PET-OMat-S (machine-learned potential) gives LaY3N4 (Pm-3m, cubic) an excess enthalpy over a mechanical mixture of Fm-3m LaN and Fm-3m YN of 66.19 meV atom⁻¹.